CaMnF₆ (C2/m, monoclinic) / PBEsol / formation energy per atom -2.94 eV/atom
MgGeAl2In2O8 (Cm) / MACE-MPA-0 (machine-learned potential) / formation energy per atom -2.15 eV/atom
Ir₃Pt (I4/mmm, tetragonal) / PET-OMat-S (machine-learned potential) / formation energy per atom 0.08 eV/atom
CdSr₂PtO₅ (Immm, orthorhombic) / r²SCAN / formation energy per atom -1.70 eV/atom